First-principles data

GdTaGe (P4/nmm)
functional: DFT-r2SCAN
density: 10.62 g/cc
energy above the convex hull of competing phases: -32 meV per atom
atomisation energy per atom: 5.97 eV/atom
total density of states (TDOS) at E<sub>F</sub>: 0.24 per eV per atom

Ag8V7MoF48 (P-1)
functional: DFT-r2SCAN
computed electronic band gap: 0.00 eV

AuAlS<sub>2</sub> (I-42d)
functional: DFT-r2SCAN
magnetic moment per atom: 0.00 μB/atom

Cu<sub>3</sub>Au<sub>4</sub>(001) surface (I4/mmm)
functional: RPBE
remark: relaxed again to a c axis 8% longer than its try's
energy of hydrogen adsorption with the revised Perdew–Burke–Ernzerhof (RPBE) functional: 0.25 eV

CoIr<sub>3</sub> (I4/mmm)
functional: DFT-r2SCAN
density: 19.47 g/cc
energy above the convex hull of competing phases: 6 meV per atom
atomisation energy per atom: 6.49 eV/atom
total density of states (TDOS) at E<sub>F</sub>: 0.72 per eV per atom

Ba2RhGa (R3m), (0001) surface
functional: DFT-r2SCAN
N<sub>2</sub> adsorption energy ΔE<sub>ads</sub> in the molecular state from r2SCAN: -0.34 eV

Mn<sub>3</sub>RhN antiperovskite(111) surface
functional: DFT-r2SCAN
work function: 4.83 eV

Mn<sub>5</sub>Co<sub>6</sub>Ge (P-3m1)
functional: DFT-r2SCAN
magnetic moment per atom: 1.75 μB/atom